DFT results

Compound & Case & Theory & Remark & Result \\
\hline
CH3C adsorbed on Si-terminated tetragonal MoSi2(112) & - & r2SCAN+rVV10//rev-vdW-DF2 & the same calculation in rev-vdW-DF2 missed its lab check & formation energy referenced to gas-phase CH$_4$ and H$_2$ 1.54 eV \\
CH3CH2CH3 adsorbed on Cu(111) & - & rev-vdW-DF2 & this method missed its lab check & ΔE$_{ads}$ (negative for stable adsorption) -0.30 eV; formation energy referenced to gas-phase CH$_4$ and H$_2$ 1.03 eV \\
amorphous In-Ga-Zn oxide (In:Ga:Zn = 1:1:4) & Ga atom (bonded to 4 O; 3.51 Å from the defect) at interstitial H (charge +1; as a hydroxyl; nearest metals Zn at 2.3 Å, Ga at 2.4 Å, Ga at 2.7 Å, Zn at 2.8 Å and Zn at 3.2 Å) & DFT-r2SCAN & not checked against measurements; a learned potential made the glass; includes a lasting rearrangement of the glass; without the cell's charged background, about 0.2 eV higher per unit of positive charge; with the core hole its sign may differ & Ga 1s XPS binding energy shift (initial-state approximation) referenced to the mean of all Ga sites in the defect-free film -0.12 eV; initial-state Ga 1s core-level binding energy shift relative to the same atom in the defect-free structure 0.15 eV \\
indium-doped wurtzite Al$_{0.75}$Sc$_{0.25}$N (4.17% of cation sites) & fully relaxed Al$_{34}$Sc$_{12}$In$_2$N$_{48}$ supercell, one special quasi-random structure & r2SCAN+rVV10 & - & ε$_⊥$^S (static, E ⊥ c) 9.20; clamped static relative permittivity along the c axis 11.98 \\
methylated amorphous SiO2 (a model of SiOCH), with 2.8 Si-CH3 and 1.4 OH per nm² & reaction [C2H3O2]* + RuCp2 → C5H5* + [C2H3O2]Ru(C5H5) (RuCp2 = bis(cyclopentadienyl)ruthenium) at a full inhibitor layer of acetic acid (bound by AcOH + OH* → C2H3O2* + H2O; 0.7 per nm²), 1.45 nm² cell & rev-vdW-DF2//r2SCAN+rVV10 & not checked against measurements; a higher saddle may lie on the way; from a constrained structure, not a true saddle; one patch of a glass that a learned potential made; the slab may have a lower form & transition-state level, with the zero of energy at the separated reactants 3.00 eV; ΔE‡ (from the adsorbed state) 3.50 eV \\
non-crystalline In-Zn oxide of metal composition In:Zn = 1:5 & O atom (bonded to 3 In and 1 Zn; to 3 In and 2 Zn without the defect; 2.82 Å from the defect) at interstitial H (charge -1; as a hydroxyl; nearest metals Zn at 2.4 Å, Zn at 2.5 Å, Zn at 2.5 Å, Zn at 2.5 Å and Zn at 2.6 Å) & DFT-r2SCAN & not checked against measurements; a learned potential made the glass; it may ionize in a larger cell; metals trap two of the electrons, and in HSE06 such forms are almost never as stable as charge +1; without the cell's charged background, about 0.2 eV higher per unit of positive charge; with the core hole its sign may differ & O 1s XPS binding energy shift (initial-state approximation) referenced to the mean of all O sites in the defect-free film -0.66 eV; initial-state O 1s core-level binding energy shift relative to the same atom in the defect-free structure -0.37 eV \\
the reaction SiH4* → SiH3* + H* on Mo(110) precovered with 7.1 F per nm² & 1.12 nm² cell & RPBE//rev-vdW-DF2 & the layer rearranges into a higher form than its reference, and a lower one may exist; an adsorbed state may be short-lived & reverse activation barrier from the separately adsorbed products 0.32 eV \\
isolated Li⁰–Cs⁰ atom pair & lowest-energy spin-unrestricted solution found & scalar-relativistic r2SCAN & - & N↑ − N↓ at 0.35 Å separation 2; N↑ − N↓ at 0.4 Å separation 2; N↑ − N↓ at 0.45 Å separation 0.00; N↑ − N↓ at 0.5 Å separation 0.00; N↑ − N↓ at 0.6 Å separation 2; N↑ − N↓ at 0.7 Å separation 2 \\